Simulation summary

Formula & Space group & Case & Method & Remark & Result \\
\hline
orthorhombic La$_{2}$Ru$_{3}$Ge$_{5}$ & Ibam, #72 & r2SCAN structure, axes c < a < b & r²SCAN+SOC & - & specific Sharvin conductance, (001) plane 0.114 ×10¹⁵ S/m²; specific Sharvin conductance, (100) plane 0.0858 ×10¹⁵ S/m²; specific Sharvin conductance, (010) plane 0.0639 ×10¹⁵ S/m²; specific Sharvin conductance, (110) plane 0.0811 ×10¹⁵ S/m²; specific Sharvin conductance, (101) plane 0.112 ×10¹⁵ S/m²; specific Sharvin conductance, (011) plane 0.106 ×10¹⁵ S/m² \\
NaTl-type LiZn & Fd-3m & r2SCAN structure & DFT (r2SCAN) & - & specific Sharvin conductance, (001) plane 0.893 ×10¹⁵ S/m²; specific Sharvin conductance, (110) plane 0.867 ×10¹⁵ S/m²; specific Sharvin conductance, (111) plane 0.895 ×10¹⁵ S/m² \\
HfBi2 & Pnnm & r2SCAN structure, axes c < a < b & LAK & without dispersion, so weakly bound layers or chains may lie too far apart & specific Sharvin conductance, (001) plane 0.114 ×10¹⁵ S/m²; specific Sharvin conductance, (100) plane 0.0747 ×10¹⁵ S/m²; specific Sharvin conductance, (010) plane 0.119 ×10¹⁵ S/m²; specific Sharvin conductance, (110) plane 0.0889 ×10¹⁵ S/m²; specific Sharvin conductance, (101) plane 0.110 ×10¹⁵ S/m²; specific Sharvin conductance, (011) plane 0.116 ×10¹⁵ S/m² \\
LaTe3 & Cmcm & r2SCAN structure, axes a < c < b & LAK & without dispersion, so weakly bound layers or chains may lie too far apart & specific Sharvin conductance, (001) plane 0.462 ×10¹⁵ S/m²; specific Sharvin conductance, (100) plane 0.462 ×10¹⁵ S/m²; specific Sharvin conductance, (010) plane 0.0213 ×10¹⁵ S/m²; specific Sharvin conductance, (110) plane 0.456 ×10¹⁵ S/m²; specific Sharvin conductance, (101) plane 0.383 ×10¹⁵ S/m²; specific Sharvin conductance, (011) plane 0.456 ×10¹⁵ S/m² \\
orthorhombic NbIr & Pmma, #51 & - & LAK & not checked against measurements; the lattice has imaginary phonons at 295 K in one or more functionals & specific Sharvin conductance, (111) plane 0.985 ×10¹⁵ S/m²; orientation-averaged ballistic conductance per unit area 0.887 ×10¹⁵ S/m² \\
cubic LaIr$_{2}$ & Fd-3m, #227 & r2SCAN structure & DFT (PBEsol) & - & specific Sharvin conductance, (001) plane 0.257 ×10¹⁵ S/m²; specific Sharvin conductance, (110) plane 0.238 ×10¹⁵ S/m²; specific Sharvin conductance, (111) plane 0.238 ×10¹⁵ S/m² \\
Y3SnC & Pm-3m & r2SCAN structure & DFT (PBEsol) & - & specific Sharvin conductance, (001) plane 0.341 ×10¹⁵ S/m²; specific Sharvin conductance, (110) plane 0.318 ×10¹⁵ S/m²; specific Sharvin conductance, (111) plane 0.315 ×10¹⁵ S/m² \\
orthorhombic CaPdCd & Pnma, #62 & r2SCAN structure, axes b < a < c & hybrid DFT (HSE06) & - & specific Sharvin conductance, (001) plane 0.492 ×10¹⁵ S/m²; specific Sharvin conductance, (100) plane 0.462 ×10¹⁵ S/m²; specific Sharvin conductance, (010) plane 0.489 ×10¹⁵ S/m²; specific Sharvin conductance, (110) plane 0.523 ×10¹⁵ S/m²; specific Sharvin conductance, (101) plane 0.468 ×10¹⁵ S/m²; specific Sharvin conductance, (011) plane 0.512 ×10¹⁵ S/m² \\
tetragonal Ta$_{2}$Co & I4/mcm, #140 & r2SCAN structure & DFT (r2SCAN) & - & specific Sharvin conductance, (001) plane 0.587 ×10¹⁵ S/m²; specific Sharvin conductance, (100) plane 0.592 ×10¹⁵ S/m²; specific Sharvin conductance, (110) plane 0.597 ×10¹⁵ S/m²; specific Sharvin conductance, (101) plane 0.602 ×10¹⁵ S/m²; specific Sharvin conductance, (111) plane 0.616 ×10¹⁵ S/m² \\
tetragonal NiGa$_{5}$ & I4/mcm, #140 & r2SCAN structure & r²SCAN+SOC & - & specific Sharvin conductance, (001) plane 0.547 ×10¹⁵ S/m²; specific Sharvin conductance, (100) plane 0.302 ×10¹⁵ S/m²; specific Sharvin conductance, (110) plane 0.281 ×10¹⁵ S/m²; specific Sharvin conductance, (101) plane 0.413 ×10¹⁵ S/m²; specific Sharvin conductance, (111) plane 0.375 ×10¹⁵ S/m² \\
orthorhombic Ca$_{3}$Tl$_{5}$ & Cmcm, #63 & r2SCAN structure, axes b < a < c & LAK & - & specific Sharvin conductance, (001) plane 0.288 ×10¹⁵ S/m²; specific Sharvin conductance, (100) plane 0.277 ×10¹⁵ S/m²; specific Sharvin conductance, (010) plane 0.247 ×10¹⁵ S/m²; specific Sharvin conductance, (110) plane 0.278 ×10¹⁵ S/m²; specific Sharvin conductance, (101) plane 0.280 ×10¹⁵ S/m²; specific Sharvin conductance, (011) plane 0.277 ×10¹⁵ S/m² \\
orthorhombic La$_{2}$InSi$_{2}$ & Pbam, #55 & r2SCAN structure, axes c < a < b & LAK & - & specific Sharvin conductance, (111) plane 0.294 ×10¹⁵ S/m² \\
orthorhombic CaRh$_{2}$B$_{2}$ & Fddd, #70 & r2SCAN structure, axes a < b < c & DFT (PBEsol) & - & specific Sharvin conductance, (001) plane 0.129 ×10¹⁵ S/m²; specific Sharvin conductance, (100) plane 0.201 ×10¹⁵ S/m²; specific Sharvin conductance, (010) plane 0.211 ×10¹⁵ S/m²; specific Sharvin conductance, (110) plane 0.206 ×10¹⁵ S/m²; specific Sharvin conductance, (101) plane 0.202 ×10¹⁵ S/m²; specific Sharvin conductance, (011) plane 0.191 ×10¹⁵ S/m² \\
D019 Al3Y & P63/mmc & r2SCAN structure & LAK & - & specific Sharvin conductance, (0001) plane 0.565 ×10¹⁵ S/m²; specific Sharvin conductance, (10-10) plane 0.316 ×10¹⁵ S/m²; specific Sharvin conductance, (11-20) plane 0.325 ×10¹⁵ S/m²; specific Sharvin conductance, (10-11) plane 0.487 ×10¹⁵ S/m² \\
L12 TaIr$_{3}$ & Pm-3m, #221 & r2SCAN structure & hybrid DFT (HSE06) & - & specific Sharvin conductance, (001) plane 0.502 ×10¹⁵ S/m²; specific Sharvin conductance, (110) plane 0.482 ×10¹⁵ S/m²; specific Sharvin conductance, (111) plane 0.490 ×10¹⁵ S/m² \\
CsCl-type RhZn & - & - & RPBE & not checked against measurements & specific Sharvin conductance, (001) plane 1.02 ×10¹⁵ S/m²; specific Sharvin conductance, (110) plane 0.976 ×10¹⁵ S/m²; specific Sharvin conductance, (111) plane 0.977 ×10¹⁵ S/m²; orientation-averaged ballistic conductance per unit area 0.988 ×10¹⁵ S/m² \\